Calculated properties

compound	space group	functional	result
LiNiCoF6	P42nm	r2SCAN meta-GGA	ρ 4.17 g/cm^3; energy relative to the most stable decomposition products -6 meV/atom; cohesive energy 4.25 eV/atom
Cr3TeBr4Cl3	P3m1	r²SCAN+rVV10	mean atomic volume 25 Å³ per atom
Ti3VC2N2	R-3m	r2SCAN meta-GGA	enthalpy of formation -1.4 eV/atom
NaIrGe	I-42m	r2SCAN meta-GGA	enthalpy of formation -0.3 eV/atom
Cr2MnB3	Cmcm	GGA-PBE	ρ 6.36 g/cm^3; energy relative to the most stable decomposition products 8 meV/atom; cohesive energy 5.66 eV/atom; density of states at the Fermi level 0.61 per eV per atom
Fe5Pd3B	P-62m	GGA-PBE	net magnetic moment μ 0.0 μB/atom
Mn3Ru3AlAs2	P-62m	r2SCAN meta-GGA	net magnetic moment μ 1.4 μB/atom
Ru2Si	Pnma	r2SCAN meta-GGA	enthalpy of formation -0.4 eV/atom
K3BO3	P-1	GGA-PBE	enthalpy of formation -1.9 eV/atom
LiBa2NpO6	Fm-3m	r2SCAN meta-GGA	enthalpy of formation -2.9 eV/atom
Ti2TcZn	Fm-3m	r2SCAN meta-GGA	enthalpy of formation -0.4 eV/atom
NdVO4	I41/amd	r2SCAN meta-GGA	enthalpy of formation -3.3 eV/atom